When tetragonal zirconium iridium platinum boride (Zr2Ir3Pt3B2) (P4mm) is calculated with r2SCAN, the density of states within about 0.2 eV of the Fermi level is 0.376 states/eV per atom.